perovskite lanthanum indate, (100) face
functional: band alignment in G0W0 (on r²SCAN's bands)
remark: about 0.4 eV more on a face of like energy
E_CBM − E(H⁺/H₂) at pH 7 (G0W0, vacuum energy scale): 1.60 eV